Calculated properties

[HSE06 hybrid DFT] monoclinic Pb4S4SeSn (space group No. 5), substitutional Sb on the Sn site, site fraction 1/5 (remark: doubtful: the cells may differ in a second way, such as a distortion that only some of them made, so their differences needn't come from the stated change): substitution energy E_sub = 0.91 eV
[r2SCAN meta-GGA] Mg4Au2Ag3 (space group P-3m1), Hg substituting for Ag (14-fold site), 1 in 12: substitution energy E_sub = -0.02 eV
[r2SCAN+SOC] rhombohedral CRhTa2 (space group No. 166), substitutional Mo on the Ta site, site fraction 1/14 (remark: doubtful: it includes the strain energy of another functional's geometry): substitution energy E_sub = 1.09 eV
[optB88-vdW] hexagonal GaLaPd (space group No. 187), substitutional Hg on the Ga site, site fraction 1/12 (remark: doubtful: it includes the strain energy of another functional's geometry): substitution energy E_sub = 0.53 eV
[GGA-PBEsol] tetragonal H5K3Pt (space group No. 127), substitutional Au on the Pt site, site fraction 1/4: substitution energy E_sub = 2.20 eV
[r2SCAN meta-GGA] triclinic Cd3Te8Zn5 (space group No. 1), substitutional As on the Te site (site 7 of 8), site fraction 1/16: substitution energy E_sub = 1.33 eV
[HSE06 hybrid DFT] hexagonal Ge3Ti5 (space group No. 193), substitutional Pt on the Ti site (8-fold site), site fraction 1/20: substitution energy E_sub = 0.85 eV
[r2SCAN meta-GGA] fluorite-type PtSn2, substitutional Sb on the Sn site, site fraction 1/16: substitution energy E_sub = 0.47 eV
[HSE06 hybrid DFT] Ca2NbNi3As4 (space group C222), La substituting for Ca, 1 in 6: substitution energy E_sub = -0.92 eV
[r2SCAN meta-GGA] monoclinic Ca3Ni6Pd2Pt (space group No. 12), substitutional Au on the Ni site, site fraction 1/18: substitution energy E_sub = -0.69 eV
[HSE06 hybrid DFT] tetragonal In2Pd3Zn (space group No. 123), substitutional Ni on the Pd site (next to 4 In, 6 Pd and 4 Zn), site fraction 1/12 (remark: doubtful: it includes the strain energy of another functional's geometry): substitution energy E_sub = 1.15 eV
[PET-OMat-S (machine-learned potential)] PdSn5 (space group Fmmm), Au substituting for Pd, 1 in 4: substitution energy E_sub = 0.61 eV
[HSE06 hybrid DFT] trigonal Cd3Mg3Se2Te4 (space group No. 156), substitutional vanadium on the Cd site (site 1 of 3), site fraction 1/9 (remark: doubtful: it includes the strain energy of another functional's geometry): substitution energy E_sub = -0.21 eV
[GGA-PBEsol] MoIr3 (space group P63/mmc), Pt substituting for Ir, 1 in 18: substitution energy E_sub = 0.33 eV
[vdW-DF3-opt2] tetragonal Ge11Sn (space group No. 115), substitutional P on the Ge site (site 1 of 6), site fraction 1/44 (remark: doubtful: it includes the strain energy of another functional's geometry): substitution energy E_sub = 0.37 eV
[HSE06 hybrid DFT] YBiO3 (space group R3c), Si substituting for Bi, 1 in 6: substitution energy E_sub = -1.04 eV
[r2SCAN-L] orthorhombic BeCdSe2 (space group No. 31), substitutional B on the Be site, site fraction 1/8 (remark: doubtful: it includes the strain energy of another functional's geometry): substitution energy E_sub = 3.75 eV
[AM05] monoclinic C5Si4Sn (space group No. 8), substitutional Al on the Si site (site 1 of 4), site fraction 1/12 (remark: doubtful: it includes the strain energy of another functional's geometry): substitution energy E_sub = 1.55 eV
[HSE06 hybrid DFT] cubic double perovskite AlNbO6Sr2, substitutional Ge on the Al site, site fraction 1/4 (remark: doubtful: it includes the strain energy of another functional's geometry): substitution energy E_sub = 5.90 eV
[HSE06 hybrid DFT] baddeleyite-type O2Ti, substitutional Y on the Ti site, site fraction 1/8 (remark: doubtful: this method may have relaxed the cell to another structure than the given one): substitution energy E_sub = 2.20 eV
[GGA-PBEsol] cubic AlPt3, substitutional Pd on the Pt site, site fraction 1/24: substitution energy E_sub = 0.10 eV
[r2SCAN meta-GGA] trigonal S2SeY3 (space group No. 164), substitutional La on the Y site (next to 6 S), site fraction 1/12: substitution energy E_sub = -0.26 eV
[r2SCAN+SOC] tetragonal As3Ba2Pd4Zn (space group No. 115), substitutional Au on the Pd site (site 2 of 3), site fraction 1/16 (remark: doubtful: it includes the strain energy of another functional's geometry): substitution energy E_sub = 0.41 eV
[GGA-PBEsol] YRh2Sn (space group I4/mmm), Al substituting for Sn, 1 in 8: substitution energy E_sub = -0.17 eV
[OFR2] trigonal La6RhSb2 (space group No. 157), substitutional Bi on the Sb site, site fraction 1/6 (remark: doubtful: it includes the strain energy of another functional's geometry): substitution energy E_sub = 0.51 eV
[DFT-LDA] Cd2GeAs4 (space group Pnma), Ag substituting for Cd, 1 in 8: substitution energy E_sub = 0.50 eV
[HSE06 hybrid DFT] tetragonal Nb2Si2Ti (space group No. 127), substitutional Al on the Si site, site fraction 1/12: substitution energy E_sub = 1.00 eV
[BLYP] cubic LaLiPtSn (space group No. 216), substitutional Ni on the Pt site, site fraction 1/8 (remark: doubtful: it includes the strain energy of another functional's geometry): substitution energy E_sub = 1.48 eV
[vdW-DF-cx] monoclinic O3S (space group No. 14), substitutional P on the O site (site 2 of 3), site fraction 1/24 (remark: doubtful: it includes the strain energy of another functional's geometry): substitution energy E_sub = 4.57 eV
[HSE06 hybrid DFT] Sn3Si5 (space group Pm), Bi substituting for Sn (site 1 of 3), 1 in 12 (remark: doubtful: it includes the strain energy of another functional's geometry): substitution energy E_sub = 1.25 eV
[r2SCAN meta-GGA] tetragonal As4CdSi2Zn (space group No. 82), substitutional Tl on the Cd site, site fraction 1/5: substitution energy E_sub = 1.69 eV
[GGA-PBEsol] tetragonal CaGe2MgNi (space group No. 119), substitutional Sr on the Ca site, site fraction 1/5: substitution energy E_sub = 0.11 eV